Simulation summary

| formula | case | functional | remark | surface stress component parallel to the 7.23 Å lattice vector (positive = tensile) [N/m] | surface stress perpendicular to the 7.23 Å cell edge (tensile positive) [N/m] | absolute shear surface stress along the 7.23 Å lattice vector [N/m] |
|---|---|---|---|---|---|---|
| freestanding polar orthorhombic (Pmn2_1) HfO2 (110) slab with 2 cation layers | Miller indices referred to a 3.4 × 5.1 × 3.8 Å cell, clean surface | r²SCAN+rVV10 | not checked against measurements | 5.05 | 4.35 | 0.68 |